First-principles data

cubic HfO3Pb [No. 221] (at 4 gigapascals) was studied in DFT-PBEsol, where its lattice parameter a equals 4.078 Å, its ρ equals 10.62 g/cm3, its mean nearest-neighbour (NN) spacing equals 2.208 Å, its d_min(O–first shell) equals 2.039 Å, its maximum first-shell O–neighbour separation r_max equals 2.039 Å and its (V − V_0)/V_0 equals -2.082 %.
Within DFT-PBE, N3Nb2Ta [No. 8] ((001)-plane biaxial strain: -1.5%) is found to have a maximum first-shell N–neighbour separation r_max of 2.267 Å and an out-of-plane strain ε_⊥ for the (001) orientation of 0.908 %.
Within DFT-PBEsol, BaO6Pb2Sr [No. 51] (Pmma chemical order, 33% hetero-pairs) is found to have a ΔE relative to the Imm2 configuration of 2.733 meV atom⁻¹.
Cd5S3Se2 [No. 160] was studied in MACE-MPA-0 (machine-learned potential), where its mean atomic volume equals 27.8 Å³ per atom.
Ga2Al2SiO8 [Cm] was studied in MACE-MPA-0+D3(BJ) (machine-learned potential), where its mean atomic volume equals 10.1 Å³ per atom.
Within DFT-PBE, GeSb2Se4 [No. 119] is found to have a mean atomic volume of 26.7 Å³ per atom.
Within SevenNet-0 (machine-learned potential), Mg2Se3Sn [No. 164] is found to have an elastic stiffness coefficient c44 of 29.97 GPa, a Poisson's ratio (Hill) of 0.294, a polycrystalline longitudinal sound velocity of 4.363 km/s, an isotropic aggregate V_S of 2.355 km/s and an elastic Debye temperature θ_D of 273.5 K.
Within DFT-PBEsol, a sheet of Cr2IBr5 (-2% biaxial strain in its plane) is found to have a largest atomic spin magnetic moment of 2.732 μB, a total energy per atom referenced to zero strain of 4.752 meV atom⁻¹ and an average in-plane stress (tensile positive) of -0.904 N/m.